First-principles data

Compound & Symmetry & Case & Method & Remark & Substitution energy [eV] \\
\hline
CrAl₂ & Cmcm & Sn substituting for Al (SnAl) (next to 8 Al and 6 Cr), site fraction 1/32 & PBEsol & - & 0.78 \\
NbCo₄Al & F4̄3m & Zn substituting for Al (ZnAl), site fraction 1/4 & HSE06 & - & 0.68 \\
chalcopyrite MgSiAs₂ & - & In substituting for Si (InSi), site fraction 1/16 & LDA & doubtful: it includes the strain energy of another functional's geometry & 0.85 \\
Mn₂Ni₃Si & P6₃/mmc & Cu substituting for Si (CuSi), site fraction 1/6 & r2SCAN & - & 2.02 \\
ZrSeTe & - & I substituting for Se (ISe) in a sheet, site fraction 1/12 & PBEsol & doubtful & 0.29 \\
TiTa₂NbC₄ & P4mm & Sc substituting for Ta (ScTa) (site 1 of 2), site fraction 1/8 & optPBE-vdW & doubtful & -0.68 \\
Na₂TaBiO₆ & R3 & Cd substituting for Na (CdNa) (site 2 of 2), site fraction 1/8 & r2SCAN & - & 1.25 \\
tetragonal LaVO₄ & I4₁/amd & Ga substituting for vanadium (Ga_V), site fraction 1/6 & r2SCAN+rVV10 & - & 8.12 \\
Fe₃Al & Fm3̄m & Sc substituting for Fe (ScFe) (next to 4 Al and 4 Fe), site fraction 1/24 & LDA & doubtful: it includes the strain energy of another functional's geometry & 0.71 \\
BaMgSiS4 & P21/m & Al substituting for Mg, 1 in 4 & r2SCAN & - & 2.55 \\
Zr₂N₂Te & P6₃/mmc & Bi substituting for Te (BiTe), site fraction 1/6 & PBEsol & - & 1.42 \\
A15 V₃Au & - & Fe substituting for Au (Fe_Au), site fraction 1/8 & AM05 & doubtful: it includes the strain energy of another functional's geometry & -0.72 \\
MgZnGaAl₂ & I4mm & Pb substituting for Mg (PbMg), site fraction 1/5 & PBEsol & - & 0.65 \\
BaRh2GaAs & I4mm & P substituting for As, 1 in 5 & HSE06 & doubtful: it includes the strain energy of another functional's geometry & -0.45 \\
ordered PbS₀.₅Se₀.₅ & Pm & Te substituting for S (TeS) (site 1 of 3), site fraction 1/12 & PBEsol & - & 0.49 \\
CrMnPd₆ & P4/mmm & Fe substituting for Mn (FeMn), site fraction 1/4 & r2SCAN+rVV10 & - & 0.87 \\
NbRh & Pmma & Cr substituting for Nb (CrNb) (site 1 of 2), site fraction 1/12 & HSE06 & - & 0.65 \\
Sc₃Sb₂Te & C2/m & Sn substituting for Sb (SnSb), site fraction 1/10 & PBEsol & - & 0.71 \\
Ge3Sb2SeTe5 & P1 & Bi substituting for Ge (site 2 of 3), 1 in 9 & HSE06 & doubtful: it includes the strain energy of another functional's geometry & -0.06 \\
Pt₄Cu₂Al₉ & P3m1 & Hg substituting for Al (HgAl) (site 6 of 9), site fraction 1/27 & r2SCAN+SOC & doubtful: it includes the strain energy of another functional's geometry & 1.09 \\
wolframite-type ScTaO₄ & P2/c & Ag substituting for Sc (AgSc), site fraction 1/4 & optB86b-vdW & doubtful: it includes the strain energy of another functional's geometry & 10.47 \\
CdCN2 & R-3m & Zr substituting for Cd, 1 in 8 & HSE06 & doubtful: it includes the strain energy of another functional's geometry & -0.83 \\
thortveitite-type In₂Ge₂O₇ & - & Se substituting for In (SeIn), site fraction 1/6 & PBEsol & doubtful: a missing or small moment may come from starting with too little spin, or none & 5.11 \\
linzhiite (FeSi₂) & - & In substituting for Si (InSi), site fraction 1/16 & HSE06 & - & 1.32 \\